DFT results

compound & symmetry & theory & G-modulus [GPa] & elastic modulus [GPa] \\
\hline
Si$_2$TeO$_7$ & Pa-3 & r²SCAN & 54 & 138 \\
Nb$_{16}$N$_{17}$ & Pmm2 & r²SCAN & 214 & 529 \\
Na$_2$GeO$_3$ & C2/m & r²SCAN & 78 & 191 \\
MoO$_3$ & P2$_1$2$_1$2$_1$ & r²SCAN & 40 & 89 \\
Ba$_3$Sr$_2$Sc$_4$NbO$_{13}$ & P4/mmm & PBEsol & 66 & 169 \\
RbW$_5$ReAsTe$_7$ & P1 & r²SCAN & 23 & 58 \\
CsK$_3$Sn$_2$Cl$_8$ & P1 & r²SCAN+rVV10 & 7 & 18 \\
Si$_3$CO$_4$ & Cmcm & r²SCAN & 68 & 160 \\
Nb$_2$AuSi$_2$Sb$_2$ & P-4m2 & r²SCAN & 23 & 65 \\
ZnFe$_5$O$_9$ & P2$_1$/c & r²SCAN+U & 83 & 219 \\
LaTa3Se6 & P63/mcm & r²SCAN+rVV10 & 40 & 102 \\
Cs$_3$K$_3$Mg$_5$F$_{16}$ & I4mm & r²SCAN+rVV10 & 35 & 90 \\
KThIr$_3$Si$_3$ & P4/nmm & r²SCAN+rVV10 & 25 & 61 \\
Li$_4$MgZn$_2$S$_5$ & P-4m2 & r²SCAN & 33 & 82 \\
Sr$_2$IrSi & R3m & r²SCAN+rVV10 & 11 & 30 \\
Gd2GeO5 & P21/c & r²SCAN & 48 & 126 \\
MgCdSn$_2$As$_4$ & I-4 & r²SCAN+rVV10 & 25 & 65 \\
Ac$_4$Ni$_3$Ir & Pmm2 & r²SCAN & 17 & 47 \\
K2Hf4Sb4ON & P4/mmm & r²SCAN & 27 & 67 \\
T′-phase Nd$_2$CuO$_4$ & - & r²SCAN & 68 & 178 \\
La$_2$NiC & Cmcm & LDA & 34 & 89 \\
Hf3N4 & Fd-3m & r²SCAN & 103 & 269 \\
Na$_2$Nb$_6$C$_3$O$_6$ & P6$_3$/mcm & r²SCAN & 71 & 181 \\
MgZnAs$_2$ & Pca2$_1$ & r²SCAN+rVV10 & 32 & 83 \\